Computed values

SiC (Cmmm), +2.25% shear, axes [010] and [100]; PBE+D3(BJ); theoretical electronic band gap 0.00 eV [experiment: unstrained SiC (phase not stated): band gap = 3.26 eV]
KICl2 (R-3m); GW (G0W0@PBE); theoretical electronic band gap 4.27 eV
Al2BAs3 (P3m1), +2.4% shear, axes [1-100] and [0001]; HSE06@PBE; theoretical electronic band gap 1.13 eV
rock-salt RbF (Fm-3m); HSE06@PBE; theoretical electronic band gap 7.82 eV [experiment: band gap = 10.3 eV (rock salt, mostly low-temperature values)]